Computed values

When SrPtSe2 in Cmcm is calculated with r²SCAN, the magnetic moment per atom is 0.0 μB per atom.

We ran r²SCAN on Fe6Pd in R-3 and found that its magnetic moment per atom is 2.4 μB per atom.

When Mn3TiN3 in P4/nmm is calculated with r²SCAN, the magnetic moment per atom is 0.0 μB per atom.

When NiFe2V4B7N7Br6Cl8 in P1 is calculated with r2SCAN+rVV10 (remark: the magnetic order is undecided), the magnetic moment per atom is 0.0 μB per atom.

We ran r²SCAN on Mg2Sc2Te5 in P-1 and found that its magnetic moment per atom is 0.0 μB per atom.

When La2CoSb3 in Ibca is calculated with r2SCAN+rVV10, the magnetic moment per atom is 0.1 μB per atom.

We ran r2SCAN+rVV10 on PdIr2S4 in P21/c and found that its magnetic moment per atom is 0.0 μB per atom.

We ran r²SCAN on Ta in P6/mmm and found that its magnetic moment per atom is 0.0 μB per atom.

When Sc3O5 in P1 is calculated with r²SCAN (remark: the magnetic order is undecided), the magnetic moment per atom is 0.0 μB per atom.

We ran r2SCANh on Ba3Sm4O9 in C2/m (remark: 4f moments left out) and found that its magnetic moment per atom is 0.0 μB per atom.

When ZnHfRuO6 in P-1 is calculated with r²SCAN (remark: the magnetic order is undecided), the magnetic moment per atom is 0.0 μB per atom.

When Sn2VO4F in P2_1 is calculated with r2SCAN+rVV10, the magnetic moment per atom is 0.0 μB per atom.

When RaZrO3 in Pm-3m is calculated with r²SCAN, the magnetic moment per atom is 0.0 μB per atom.

When Hf10MnSb5 in I422 is calculated with r²SCAN, the magnetic moment per atom is 0.0 μB per atom.

We ran r2SCAN+U on LaTi3O6 in P-1 and found that its magnetic moment per atom is 0.0 μB per atom.

We ran r²SCAN on FrDy2AlO5 in P2_1/c (remark: 4f moments left out) and found that its magnetic moment per atom is 0.0 μB per atom.